formula & system & theory & average Ba–OH bond length [Å] & Ba–water bond distance (avg.) [Å] & number of H-bonds donated to outer-shell waters & total number of HBs accepted from the outer solvating waters \\
\hline
[Ba(OH)(H$_{2}$O)$_{6}$]+ in aqueous media & capped octahedral, singlet & B3LYP-D4/C-PCM with 12 explicit outer waters & 2.663 & 2.845 & 12 & 6 \\